Simulation summary

Within the study of a defect (r2SCAN, against HSE06's band edges), Be on Ga's site in Ga2BiP (I-42d) is found to have a ΔHf of the defect at EF = E_VBM + Eg/2 in its most favorable growth limit of 0.40 eV.
Cd2Ge2As3P (No. 5) was studied in HSE, where its computed band gap equals 0.74 eV.